Simulation summary

1. zircon (ZrSiO₄), O vacancy defect neighboring the H interstitial, defect charge -2, electron spin 1/2, point symmetry ~C1: PBEsol on HSE06 geometries total hydrogen spin population 0.10 electrons, total oxygen spin population 0.22 electrons, total silicon spin population 0.08 electrons, total zirconium spin population 0.60 electrons